Al3 Nb2 Ni1 (10$\bar{1}$1) [P6$_3$/mmc], 2 Al termination above Ni | r2SCAN meta-GGA | work function 4.67 eV